Simulation summary

Q: What does AM05 give for the neutral point defect V_Ag (site 4 of 7) in orthorhombic Mg-Ag-Al compound MgAg14Al (space group #38) (32-atom cell, μi = μi(pure element)) (remark: doubtful: it includes the strain energy of another functional's geometry)?
A: The formation energy is 1.06 eV.

Q: What does DFT-HSE06 give for the neutral point defect V_In in spinel magnesium indium selenide (28-atom cell, μi = μi(pure element)) (remark: doubtful: it includes the strain energy of another functional's geometry)?
A: The formation energy is 5.85 eV.

Task: estimate the DFT-r2SCAN result for the neutral point defect O_i in triclinic V2OF4 (space group #2) (28-atom cell, μi = μi(pure element)).
Answer: formation energy -0.10 eV

Q: What does PET-OMat-S (machine-learned potential) give for the neutral point defect V_Sn (site 2 of 3) in monoclinic tin germanide Sn3Ge13 (space group #8) (Sn-rich case, periodic cell with 32 atoms)?
A: The formation energy is 1.58 eV.

Q: What does r2SCAN+rVV10 give for a neutral Mo-on-Se antisite (site 1 of 2) in Mo2SSe2Te (space group P-6m2) (36-atom cell, from the pure elements)?
A: The formation energy is 4.68 eV.

Task: estimate the DFT (LDA) result for the neutral point defect N_i in tetragonal Ba3Ge2Te6 (space group #139) (33-atom cell, μi = μi(pure element)) (remark: doubtful: it includes the strain energy of another functional's geometry).
Answer: formation energy 0.81 eV

Q: What does DFT-PBEsol give for a neutral Ti vacancy in TiRhP (space group P31m) (27-atom cell, from the pure elements)?
A: The formation energy is 3.10 eV.

Q: What does DFT-HSE06 give for the neutral point defect V_Sn in orthorhombic tin silicide SnSi11 (space group #21) (Si-rich case, periodic cell with 48 atoms) (remark: doubtful: it includes the strain energy of another functional's geometry)?
A: The formation energy is 4.54 eV.

Task: estimate the DFT-PBEsol result for the neutral point defect V_Cr in orthorhombic Mo-Cr-Ir compound Mo2CrIr5 (space group #38) (32-atom cell, μi = μi(pure element)).
Answer: formation energy 2.72 eV

Task: estimate the PET-MAD-S 1.6 (machine-learned potential) result for the neutral point defect V_Ru in tetragonal Sc-Ru-Pd compound Sc3RuPd2 (space group #123) (24-atom cell, μi = μi(pure element)).
Answer: formation energy 2.03 eV

Q: What does DFT-PBEsol give for the neutral point defect P_Al (site 1 of 2) in orthorhombic gallium aluminum phosphide Ga4Al3P7 (space group #44) (28-atom cell, μi = μi(pure element))?
A: The formation energy is 2.97 eV.

Task: estimate the DFT-HSE06 result for the neutral point defect V_Ag (site 2 of 2) in tetragonal LiAg2SbS4 (space group #82) (32-atom cell, μi = μi(pure element)) (remark: doubtful: it includes the strain energy of another functional's geometry).
Answer: formation energy 2.03 eV

Task: estimate the DFT-HSE06 result for the neutral point defect V_O in tetragonal barium strontium magnesium oxide Ba2SrMgO (space group #123) (30-atom cell, μi = μi(pure element)) (remark: doubtful: it includes the strain energy of another functional's geometry).
Answer: formation energy 5.48 eV

Q: What does DFT (LDA) give for a neutral Ga-on-In antisite (site 2 of 2) in In3Ga5As8 (space group Fmm2) (32-atom cell, from the pure elements) (remark: doubtful: it includes the strain energy of another functional's geometry)?
A: The formation energy is -0.08 eV.

Task: estimate the MACE-MPA-0 (machine-learned potential) result for the neutral point defect V_Ge in hexagonal Ti4AlGeC2 (space group #187) (32-atom cell, μi = μi(pure element)).
Answer: formation energy 2.26 eV

Q: What does DFT-r2SCAN give for a neutral Mo vacancy (site 1 of 2) in Mo3VTe8 (space group P-6m2) (36-atom cell, from the pure elements) (remark: doubtful: it includes the strain energy of another functional's geometry)?
A: The formation energy is 3.80 eV.